| formula | symmetry | case | functional | result |
|---|---|---|---|---|
| RbKAu2S2 | Amm2 | - | HSE | calculated bandgap energy 2.91 eV |
| V-Ga-Al compound V₄GaAl₃ | C2/m | - | r²SCAN | stiffness matrix element C11 216 GPa; stiffness matrix element C12 101 GPa; stiffness matrix element C13 73.1 GPa; stiffness matrix element C22 146 GPa; stiffness matrix element C23 75.6 GPa; stiffness matrix element C33 179 GPa |
| strontium chromium rhenium oxide Sr₄CrRe₂O₁₂ | R3̄m | - | r²SCAN+U | J_s 0.10 T; spin polarization ratio at the Fermi level -100 % |
| iron aluminum silicide FeAlSi₂ | Cmcm | - | r²SCAN | bulk modulus K 164 GPa |
| CuPtSbO₆ | P3̄1c | - | r²SCAN | calculated bandgap energy 0.00 eV |
| cesium rubidium tin chloride CsRbSnCl₄ | I4mm | 119Sn Mössbauer effect | r²SCAN+rVV10 | Sn IS vs. CaSnO₃ or SnO₂ 4.22 mm/s; ΔE_Q(Sn) 0.10 mm/s; V_zz(Sn) -1.18 ×10²¹ V/m²; quadrupole asymmetry parameter for tin 0.00 |
| C₈H₁₀CuNS | R3 | - | r²SCAN + spin-orbit coupling | valence-band spin splitting 45 meV; linear-in-k valence-band spin-splitting parameter 0.20 eV Å; conduction-band spin splitting Δ_c 0.00 meV |
| CoSO4·H2O | C2/c | - | r²SCAN+U | electron DOS mass m_de 22 m_0; N_c at room temperature 2.6e+21 cm^-3; energy offset of the next same-spin conduction band 0.00 eV; m_h 6.2 m_0; density-of-states mass m_d* for holes 6.5 m_0; valence band effective density of states N_v at room temperature 4.1e+20 cm^-3 |
| ytterbium nickel boride Yb₃Ni₁₃B₂ | P6/mmm | - | r²SCAN | average volume per atom 12.4 A^3/atom |
| SrTh(CN₂)₃ | R3 | - | HSE | calculated E_g (direct) 4.98 eV; calculated electronic band gap E_g with SOC included 4.75 eV; calculated minimum direct band gap with spin-orbit coupling 4.98 eV |
| ZnV₂O₆ (zinc metavanadate) | P1̄ | - | r²SCAN | valence-band separation E_v1 − E_v2 0.00 eV |
| sodium aluminum bromide Na₃AlBr₆ | Cmc2₁ | - | r²SCAN | E_g (r2SCAN, no SOC) 3.83 eV |
| Sc3RhPd2Sn3 | P-62m | - | r²SCAN | average interband ε₂ between 800 and 2500 nm 14 |
| CuSnOS | P4/nmm | - | r²SCAN+rVV10 | heat of formation -0.61 eV/atom |
| titanium vanadium selenide Ti₂VSe₄ | C2/m | - | r²SCAN | absolute value of eQV_zz/h at the vanadium nucleus 0.706 MHz; highest pure quadrupole resonance frequency of vanadium 0.151 MHz |
| Ca-Pt-Cu compound CaPtCu | Imma | - | r²SCAN | real part of the dielectric function at 633 nm -6.0; imaginary part of the dielectric function at 633 nm 16 |